With r²SCAN+rVV10, we obtain for a free-standing (011) slab of polar orthorhombic (Pca21) ZrO₂ with 8 cation layers (polar axis along c, 5 H₂O adsorbed on each surface per 38 Å² cell) (remark: not checked against measurements; some molecules are loosely bound and turn easily; sensitive to the arrangement of H; the k-mesh can miss a band edge) an electron affinity (from the bulk band edge, polarization's positive face) of 0.85 eV and an electron affinity (from the bulk band edge, polarization's negative face) of 2.92 eV. With HSE06 on r²SCAN+rVV10 geometries, we obtain for a free-standing (110) film of 6 cation layers cut from tetragonal (P42/nmc) Hf0.5Zr0.5O2 (indexed on a 3.6 × 3.6 × 5.2 Å cell, Hf and Zr in alternate planes, with 1 × (O added as a peroxide) on each face per 26 Å² cell) (remark: not checked against measurements; it may have no barrier to the lower form; only metastable; the k-mesh can miss a band edge) an electron affinity (from the bulk band edge, face with the higher vacuum level) of 2.80 eV and an electron affinity (from the bulk band edge, face with the lower vacuum level) of 2.71 eV. With r²SCAN+rVV10, we obtain for a free-standing HfO₂ slab (parent phase: tetragonal P42/nmc, orientation: (110), cation layers: 12) (3.6 x 3.6 x 5.2 Å reference cell for hkl, uncovered surfaces) (remark: not checked against measurements; it may have no barrier to the lower form; only metastable; the k-mesh can miss a band edge) an electron affinity (from the bulk band edge, mean of both faces) of 3.07 eV.